compound; symmetry; functional; remark; net spin moment [μ_B/atom]
α-SnTe; -; rev-vdW-DF2; -; 0.00
ZrSe2 (zirconium selenide); R-3m; HSE06+D3; -; 0.00
K2ScReO6; P4mm; r²SCAN; -; 0.00
Ga5La3O14Si; P3; r²SCAN; -; 0.00
GaPSi; P3m1; r²SCAN; -; 0.00
SrTa2Cl12 (strontium tantalum chloride); Pa-3; r²SCAN+rVV10; -; 0.00
TiGaAl2; I4/mmm; r²SCAN+rVV10; -; 0.00
PtAsS; P213; r²SCAN; -; 0.00
RbVBr3; P63/mmc; r²SCAN+U+rVV10; -; 0.00
AlIBr4; C2; rev-vdW-DF2; -; 0.00
Sc-Cu-Be compound Sc2CuBe; Fm-3m; r²SCAN; -; 0.00
BaSeCl6; R-3m; r²SCAN+rVV10; -; 0.00
LiBiSiO5; Cc; r²SCAN; -; 0.00
ClISi; P2_1/m; r²SCAN+D4; -; 0.00
Sr2NbN3 (strontium niobium nitride); Cmc2_1; r²SCAN; -; 0.00
PRhS; P2_13; r²SCAN+rVV10; -; 0.00
Mn2TiS6 (manganese titanium sulfide); P-3m1; r²SCAN+rVV10; the magnetic order is undecided; 0.67
IOSc; C2/m; r²SCAN+rVV10; -; 0.00
LaAlSi (lanthanum aluminum silicide); I4_1md; r²SCAN; -; 0.00
LaIrGe (lanthanum iridium germanide); P-6m2; r²SCAN; -; 0.00
Nb2Co2GaSb (niobium cobalt gallium antimonide); P-4m2; r²SCAN; -; 0.00
Ba-Hg-Pb compound BaHg2Pb2; I4/mmm; PBEsol; -; 0.00
ZnAl2As4 (zinc aluminum arsenide); C2/c; r²SCAN; -; 0.00
ordered AgI0.75Br0.25; Pm-3m; r²SCAN+rVV10; -; 0.00
K-Na compound KNa2; Imma; r²SCAN; -; 0.00
CaZn2N2 (calcium zinc nitride); P-3m1; r²SCAN; -; 0.00
Li-Cu-Al compound Li2CuAl; R-3m; r²SCAN+rVV10; -; 0.00
BaMnSbF; P4/nmm; r²SCAN+rVV10; -; 0.00
NaVMoO6; Pc; r²SCAN; -; 0.00
Cu3Sb (copper antimonide); Fm-3m; r²SCAN; -; 0.00
pyrite-type F2Zn; -; r²SCAN; -; 0.00
Cl2NZr2; R-3m; rev-vdW-DF2; -; 0.00